Compound & Symmetry & System & Functional & Remark & Isotropic part of the ⁷⁵As hyperfine interaction [MHz] & ⁷⁵As anisotropic hyperfine constant b (A∥ = a + 2b) [MHz] \\
\hline
zinc-blende GaAs & F-43m, cubic & V_Ga-Se_As, charge 0, spin 1, about Cs symmetry, nucleus: As with 4 Ga at 2.45 to 2.48 Å, 4.09 Å from the atom with the most spin, mean of 2 alike & PBEsol on HSE06 geometries & the ground state is unsure; the isotropic part lacks core polarization; in a test radical the isotropic part was over 25% off the all-electron value & 10.3 & 6.90 \\